TiO2:Zr (rutile, 1 Zr_Ti in 8 f.u.), (101) film coherently strained to MoO2, space group P1, axes of the ideal rutile cell; PBEsol on r²SCAN+rVV10 geometries (remark: this method missed its lab check; for one orientation of the dopants); optical permittivity along a: 6.18; optical permittivity along b: 6.45; optical permittivity along c: 7.96
otherwise clean Si(001)-(2×1) surface, reaction SiHCl* → SiCl* + H* (decomposition of an adsorbed fragment; the group's H moves to a surface Si atom that is bonded to its site) bridging neighbouring atoms of two dimers in one row (Si and Si), periodic surface cell, 2.36 nm²; rev-vdW-DF2//r²SCAN+rVV10 (remark: r2SCAN+rVV10 missed its lab check on barriers; a spin crossing wasn't calculated; a state with two lone dangling bonds may have a lower, spin-polarized form); activation barrier: 0.60 eV
layered hexagonal (held flat) AlN with Zn on 25% of the cation sites and Si on 25% of the cation sites, stress-free, one quasi-random Al24Zn12Si12N48 cell; r²SCAN+rVV10 (remark: not checked against measurements); lattice constant a: 3.268 Å; lattice constant c: 4.266 Å
methylated amorphous SiO2 with 2.8 Si-CH3/nm² and 1.4 OH/nm² (model of SiOCH), pyridine adsorbed, simulation cell cross-section 1.45 nm²; transition-state theory on optB88-vdW//r²SCAN+rVV10 (remark: not checked against measurements; one patch of a glass that a learned potential made; the slab may have a lower form); Arrhenius activation energy of molecular desorption (250 °C): 0.88 eV; log10 of the rate constant of molecular desorption in s⁻¹ (150 °C): 6.1; log10 of the rate constant of molecular desorption in s⁻¹ (250 °C): 8.1; log10 of the rate constant of molecular desorption in s⁻¹ (350 °C): 9.4; log10 of the rate constant of molecular desorption in s⁻¹ (450 °C): 10.4
Ca2Pd3Ge (R-3m); r²SCAN + SOC (remark: not checked against measurements); product ρλ of resistivity and mean free path (constant mean free path, along a): 27.5 ×10⁻¹⁶ Ω m²; product ρλ of resistivity and mean free path (constant mean free path, along c): 13.9 ×10⁻¹⁶ Ω m²; product ρλ of resistivity and mean free path (constant mean free path, averaged over directions): 20.7 ×10⁻¹⁶ Ω m²
P at the Σ3 (112) symmetric tilt boundary with a [1-10] tilt axis in fcc rhodium, interstitial, 1.41 solute atoms/nm²; LAK + Landauer transport (remark: the same calculation in r2SCAN missed its lab check on pure metals' clean boundaries; may not be converged); specific resistance added to the clean boundary's: -0.003 fΩ m²; specific resistance: 0.345 fΩ m²; mean electron reflection probability: 44.6 %; Landauer conductance per area: 1.293 ×10¹⁵ S/m²
Li3Zn2Sn4 (P63/mmc, no. 194), structure optimized with r2SCAN; LAK + Boltzmann transport with a constant mean free path (remark: the same calculation in r2SCAN missed its lab check); apparent carrier density from the size of the mean Hall coefficient at 295 K: 0.511 ×10²² cm⁻³; Hall mobility at 295 K per nm of mean free path: 3.83 cm²/(V s)
nitrogen incorporated in place of oxygen in an amorphous Ga-Zn-O network (Ga-to-Zn ratio of 2 to 1), on a threefold-coordinated O site with Ga neighbors at 1.87, 1.90 and 1.94 Å in the pristine host; r²SCAN (remark: a learned potential made the glass; not checked against measurements, and a related check on crystals missed; a single hole may be bound too weakly; one site in one model); transition level below conduction band (+1/0): 1.92 eV; transition level below conduction band (0/-1): 1.15 eV; transition level above valence band (+1/0): 0.12 eV; transition level above valence band (0/-1): 0.89 eV
CH2CHCH2* + O* → CH2CHCH* + OH* on Ir(111); optB88-vdW//rev-vdW-DF2 (remark: the same calculation in rev-vdW-DF2 missed its lab check; a lower path, on which other bonds change too, may exist); activation barrier from the separately adsorbed reactants: 1.42 eV
the gas-phase dissociative electron attachment e⁻ + MoOClBr → MoOBr⁻ + Cl; PBE0-D3(BJ)//ωB97X-D3(BJ) (remark: not checked against measurements; a ground state's spin is unsure); thermochemical threshold energy at 0 K: 3.06 eV
sandwich of non-crystalline HfO2 between tungsten (110) slabs enriched in oxygen by 6.2 atoms per nm², O atom (bonded to 3 W at 2.09 to 2.15 Å and 1 Hf at 2.25 Å; 1.4 Å outside the electrode's outer plane) in a stack; r²SCAN ΔSCF (remark: atoms' shifts narrowly missed their lab check; one small model of the interface; the stack has a lower, rebuilt form; the oxide's binding energies are probably too high); core-level O 1s binding energy (from the Fermi level, calibrated to one measured line): 531.21 eV
gas-phase dissociative ionization e⁻ + SiF3(SMe) → SiF2(SMe) + F⁺ + 2 e⁻; ωB97M-V//ωB97X-D3(BJ) (remark: not checked against measurements); thermochemical threshold energy at 0 K: 24.31 eV
pristine bixbyite In2O3(111) surface, reaction InCl3(PEt3)* + 3 H* (on O) → In vacancy holding 3 H + InCl3(PEt3)(g) at a top In atom (originally bonded to 5 O), 1.78 nm^2 surface supercell; RPBE//r²SCAN+rVV10 (remark: not checked against measurements; a state may be metastable; the last uptake includes an O atom's return to its site); desorption energy of the etch product: 0.51 eV
gaseous MeCHO, name: acetaldehyde; ωB97M-V without VV10//ωB97X-D3(BJ); dipole moment: 2.86 D; mean static electronic polarizability: 4.51 Å³
chlorine incorporated in place of oxygen in an amorphous Ga-Zn-O network (Ga-to-Zn ratio of 1 to 2), O site, original bond lengths 1.89 Å (Ga) and 1.96, 2.01, 2.02 Å (Zn); HSE06 (remark: a learned potential made the glass; not checked against measurements; one site in one model; the ion has left its site, so it's more like an interstitial near a neutral vacancy; includes a lasting rearrangement of the glass); transition level below conduction band (+1/-1): -0.43 eV
thermal ALD of Al3Sc on Al/Sc-terminated Al3Sc(111) from Sc(Me-amd)3, then Al(CH3CH(CH2)CH3)3, doses: 10 Pa for 2 s then 100 Pa for 10 s, with 5 s purges, Me-amd: N,N'-dimethylacetamidinate; a mean-field microkinetic model on optB88-vdW//rev-vdW-DF2 (worse than guessing on published processes) (remark: this model missed its lab check; the precursor already loosens a ligand as it lands; the model has no sink for the precursor's carbon, so any that stays limits growth; saturation is unsure, as dense layers rebuild the surface; the cycles deposit an excess of the co-reactant's metal, with solid AlN favoured; the co-reactant alone keeps depositing its own metal); net Al growth per cycle (200 °C): 160 atoms/nm²; net Sc growth per cycle (200 °C): 0.00 atoms/nm²; net Al growth per cycle (300 °C): 17000 atoms/nm²; net Sc growth per cycle (300 °C): 0.024 atoms/nm²; net Al growth per cycle (400 °C): 150000 atoms/nm²; net Sc growth per cycle (400 °C): 0.00 atoms/nm²
tetraboron carbide (Cm, no. 8), interstitial Al atom; HSE06 (remark: a lower state may be missing; a further charge may be stable; this method missed its lab check); highest stable charge: 3 e; lowest stable charge: -2 e
O at an interstitial site in amorphous In-Ga-Zn oxide (In:Ga:Zn = 1:1:2 at. ratio), averaged across sites; r²SCAN (remark: a learned potential made the glass; not checked against measurements, and a related check on crystals missed); transition level above valence band (0/-2): 0.50 eV
amorphous In-Zn oxide (In:Zn = 1:5), O atom (of a hydroxyl; neighbours Zn at 2.01 Å (which has 4 O), Zn at 2.03 Å (4 O), Zn at 2.10 Å (4 O); H at 0.977 Å; 0.98 Å from the defect) at interstitial H (charge -1; as a hydroxyl; nearest metals In at 2.3 Å, Zn at 2.4 Å, Zn at 2.5 Å, Zn at 2.5 Å and Zn at 2.6 Å); LAK on r²SCAN geometries (remark: such values missed their lab check; a learned potential made the glass; metals trap two of the electrons, and in HSE06 such forms are almost never as stable as charge +1); quadrupole coupling C_Q of ¹⁷O: -5.83 MHz; field-gradient asymmetry η: 0.09
bare (110) face of molybdenum, reaction Mo(cht)(CO)3 → Mo(cht)(CO)3* (between the inhibitors; Mo(cht)(CO)3 = tricarbonyl(cycloheptatriene)molybdenum) at a full inhibitor layer of ethanol (bound by EtOH → C2H5O* + ½ H2; 5.9 per nm²), simulation cell cross-section 1.54 nm²; rev-vdW-DF2//r²SCAN+rVV10 (remark: not checked against measurements; the inhibitors move aside, over an unknown barrier; the top may be a constrained point on the way into the layer); transition-state energy (relative to the separated reactants): 1.60 eV; activation barrier (from the adsorbed state): 2.12 eV
the reaction Co(PF2)(PF3)2* → Co(PF3)2* + PF2* on Al/Co-terminated CoAl(110); r²SCAN+rVV10//rev-vdW-DF2 (remark: the same calculation in rev-vdW-DF2 missed its lab check; the program warned about an electronic state; the energy of spin polarization is rev-vdW-DF2's; no saddle, as the path falls straight to the products; the slab's lower magnetic state isn't used); energy of the proposed path's top above the adsorbed reactant: 0.58 eV
gaseous TiCl3(OSiMe3), name: trichloro(trimethylsiloxo)titanium; PBE0-D3(BJ)//ωB97X-D3(BJ) (remark: not checked against measurements); vertical ionization energy: 10.31 eV; adiabatic ionization energy: 9.52 eV; vertical electron affinity: 1.56 eV; adiabatic electron affinity: 2.26 eV; anion vertical detachment energy: 2.88 eV
rutile-type TiO2–GeO2 superlattice with (110) interfaces, 3 and 1 cation planes in turn, stress-free, space group Pmmm, the ideal rutile cell's axes a ≤ b, single domain at 0 K and fixed strain; LDA (remark: the same calculation in r2SCAN+rVV10 missed its lab check; undoped rutile TiO2 comes out much too soft); lowest principal static permittivity: 47.1; middle principal static permittivity: 89.0; highest principal static permittivity: 203
gaseous SnH2(C2H4), name: (ethylene)dihydridotin; ωB97X-D3(BJ); zero-point energy: 1.783 eV